HSE06 on r2SCAN+rVV10 geometries run on a CuInP2S6-type monolayer of CuInP2Se6, at -2% biaxial strain, uniform polarization reversal at fixed lattice (remark: not checked against measurements; rough at this method's coarser settings; not at this method's own saddle) finished: switching barrier = 76.36 meV per 10-atom cell